{"compound": "Mg at the Σ5(001) twist GB in fcc Rh", "system": "solute coverage 1.38 atoms/nm²", "method": "RPBE", "remark": "the same calculation in r2SCAN missed its lab check", "segregation energy from its most stable site in bulk Rh (negative if bound) (most stable site) [eV]": -0.44}
{"compound": "Si diffusion along the coincidence interface of Rh(111) with bcc Ta(110)", "system": "matched at 6:5 surface cells, rotated by 19.5°, Ta strained by -0.4% and -2.4%", "method": "r2SCAN", "remark": "this method missed its lab check; an idealized interface; metastable, as the host can rebuild around the defect", "segregation energy from its most stable site in bulk Rh (negative if bound) [eV]": -0.07}